## tetragonal HfO₂, (1 0 0) facet, 8.9 Å thick layer
LAK results
conduction band minimum below the vacuum level: 1.74 eV
expt.: HfO2 (phase not stated): electron affinity = 2.5 eV

## Y₂CoAgBi₂ intermetallic (space group R3m, rhombohedral), (112̄0) facet, 9.3 Å thick layer
DFT-PBE results
conduction band minimum below the vacuum level: 3.53 eV

## β-N₄Si₃, (0001) facet, 5.8 Å thick layer
DFT-PBEsol results
conduction band minimum below the vacuum level: 3.92 eV
expt.: N4Si3 (amorphous): electron affinity = 2 eV

## zinc blende ClCu (space group F4̄3m, cubic), (1 1 0) facet, 11.2 Å thick layer
DFT (LDA) results
conduction band minimum below the vacuum level: 4.23 eV